First-principles data

* MnAl4 [I4/m], (231) surface: r²SCAN vacuum work function 4.14 eV
* Ir2Zr2Ca [I4/mmm, #139], (114) face: r²SCAN vacuum work function 3.33 eV
* Ta4C2N [R-3m], (0001) surface: r²SCAN vacuum work function 5.15 eV
* Au2Pt2Mg7 [Imm2, #44], (100) face: r²SCAN vacuum work function 3.80 eV
* Al13Fe3 [R3c, #161], (11-20) face, no spin: r²SCAN vacuum work function 4.18 eV
* HfTaC [Pnma], (101) surface: r²SCAN vacuum work function 3.95 eV
* PdMg2Sr [Cmcm, #63], (130) face: r²SCAN+rVV10 vacuum work function 3.26 eV
* FeSiB [Cmcm, #63], (131) face: r²SCAN vacuum work function 4.58 eV